- near-interface C vacancy, SiO$_2$ on the polar faces of 4H SiC, model no. 3, 1.2 Å into the 4H-SiC from interface 1, the Si face, (0001), of 4H-SiC against SiO2, at a site bonded to 4 Si: HSE (remark: one site in one model; this method missed its lab check) ε$_{vert}$(0 → -1) − E$_{VBM}$ of 4H-SiC 3.45 eV, lattice relaxation energy following the vertical 0 → -1 transition 0.67 eV, ε$_{vert}$(-1 → 0) − E$_{VBM}$ of 4H-SiC 1.85 eV, lattice relaxation energy following the vertical -1 → 0 transition 0.93 eV, configuration coordinate displacement ΔQ for the 0/-1 transition 2.8 amu^½ Å